compound	space group	theory	λ at the reflectance dip [nm]	reflectance R(λ_dip) [%]
orthorhombic Ca₂RhZn	Amm2, orthorhombic	r²SCAN	400	48
tetragonal Ti₄Ir₅Zn	P4/mmm, tetragonal	r²SCAN	540	52
monoclinic La₂C₂S	C2/c, monoclinic	r²SCAN	450	10
Pd6BiSb2	P-62m	r²SCAN	430	40
hexagonal Sc₄C₂TeS	P6̄m2, hexagonal	r²SCAN	400	30
tetragonal HfRhPt₂	P4/mmm, tetragonal	r²SCAN	550	48
tetragonal Ti₄CrIr₃	P4/mmm, tetragonal	r²SCAN	410	50
V4MoSn	P4/mmm	r²SCAN	400	53
cubic YScGa₄	F4̄3m, cubic	r²SCAN	620	57
orthorhombic Sc₆CuAg₅	Immm, orthorhombic	r²SCAN	520	31
CdGa4Bi4S	R3m	r2SCAN+rVV10	510	36
tetragonal CaCu₂Si₂	I4/mmm, tetragonal	r²SCAN	570	31